| formula | system | theory | remark | E_form from 0.5 perovskite-type SrZrO3 and 0.5 perovskite-type BaZrO3 [meV per formula unit] |
|---|---|---|---|---|
| perovskite-type SrZrO3 in which barium replaces 4 of the strontium atoms in 8 formula units | single quasirandom configuration, fully relaxed at zero pressure | r2SCAN+rVV10 | not checked against measurements | 61.6 |